Calculated properties

Crystal; Symmetry; Method; Mean Bi–neighbor distance (6 nearest neighbors) [Å]; Mean Sb–neighbor distance (6 nearest neighbors) [Å]
BiSb3S4Te2; Cm; rVV10; 2.893; 2.953